Within PBEsol, Fe5CoNi2 (I4/mmm) (+2% biaxial strain in the (001) plane, other dimensions held) is found to have a mean distance to the nearest neighbour of 2.481 Å, a shortest distance from Ni to its first shell of neighbours of 2.481 Å and a longest distance from Ni to its first shell of neighbours of 2.504 Å.

Within HSE06+D3, C3H9ClSi (P21/m) (+5.4% shear strain between [001] and [010]) is found to have a mean distance to the nearest neighbour of 1.218 Å, a shortest distance from H to its first shell of neighbours of 1.090 Å and a longest distance from H to its first shell of neighbours of 1.093 Å.

Within r2SCAN+rVV10, HNiSe2 (Pmn21) (on the lattice of HNiS2) is found to have a mean distance to the nearest neighbour of 1.903 Å and a mean distance from the Se site to its first shell of neighbours of 2.199 Å.

CaPb4Se5 (I4/m) (on the lattice of CaPb4S5) was studied in HSE06, where its mean distance to the nearest neighbour equals 2.920 Å and its mean distance from the Se site to its 6 nearest neighbours equals 2.963 Å.

ZrNiGe4 (P4/mmm) (+2% biaxial strain in the (001) plane, other dimensions held) was studied in r2SCAN, where its mean distance to the nearest neighbour equals 2.543 Å, its shortest distance from Ge to its first shell of neighbours equals 2.478 Å and its longest distance from Ge to its first shell of neighbours equals 3.067 Å.

MnOs6Ga6 (Immm) (on the lattice of MnFe6Ga6) was studied in r2SCAN, where its mean distance to the nearest neighbour equals 2.518 Å and its mean distance from the Os site to its 10 nearest neighbours equals 2.532 Å.

Sb2RuFeO6 (Cm) (-4.5% uniaxial strain along [100], other dimensions held) was studied in r2SCAN, where its mean distance to the nearest neighbour equals 1.972 Å, its shortest distance from Ru to its first shell of neighbours equals 1.990 Å and its longest distance from Ru to its first shell of neighbours equals 2.083 Å.

Within HSE06+D3, BiZnPTe (R-3m) (+1% biaxial strain in the (0001) plane, other dimensions held) is found to have a mean distance to the nearest neighbour of 2.747 Å, a shortest distance from Bi to its first shell of neighbours of 2.994 Å and a longest distance from Bi to its first shell of neighbours of 3.081 Å.

TiZr2C2 (Immm) (on the lattice of HfZr2C2) was studied in r2SCAN, where its mean distance to the nearest neighbour equals 2.292 Å and its mean distance from the Ti site to its 4 nearest neighbours equals 2.291 Å.

Within r2SCAN, Pt9LiAg2 (P-3m1) (+1.6% biaxial strain in the (0001) plane, other dimensions held) is found to have a mean distance to the nearest neighbour of 2.769 Å, a shortest distance from Pt to its first shell of neighbours of 2.753 Å and a longest distance from Pt to its first shell of neighbours of 2.866 Å.

Within r2SCAN+D3(BJ), Y2OS2 (P4/nmm) (on the lattice of Bi2OS2) is found to have a mean distance to the nearest neighbour of 2.469 Å and a mean distance from the Y site to its first shell of neighbours of 2.539 Å.

Rb2SbSeCl5 (I4mm) (+2.25% shear strain between [110] and [001]) was studied in HSE06, where its mean distance to the nearest neighbour equals 2.710 Å, its shortest distance from Cl to its first shell of neighbours equals 2.454 Å and its longest distance from Cl to its first shell of neighbours equals 2.458 Å.